DFT results

Compound	Case	Theory	Remark	Molecular adsorption energy (negative if bound) [eV]
bare (111) face of copper	HfI4 adsorbed on a full inhibitor layer of butanethiol (bound by BuSH → C4H9S* + ½ H2; 6.1 per nm²), less one molecule per cell,, lateral cell area: 1.48 nm²	rev-vdW-DF2//r2SCAN+rVV10	not checked against measurements	-0.56
bare (110) face of tungsten	bis(ethylbenzene)molybdenum adsorbed on a full inhibitor layer of acetic acid (bound by AcOH → C2H3O2* + ½ H2; 7.4 per nm²), less one molecule per cell,, lateral cell area: 1.48 nm²	r2SCAN+rVV10	not checked against measurements	-0.63